- α-cristobalite SiO2(101) surface with 4.9 single silanol groups per nm², Sc atom (bonded to 11 C, and to O of the surface) of intact adsorbed Sc(MeCp)3, 0.61 nm⁻² coverage: HSE06 ΔSCF on r²SCAN+rVV10 geometries (remark: not checked against measurements; partly dissociated, with a bond stretched by over 18%; less sure for a transition metal in a compound) core-level Sc 2p3/2 binding-energy shift (relative to Sc bonded to 15 C in gaseous Sc(MeCp)3) -0.46 eV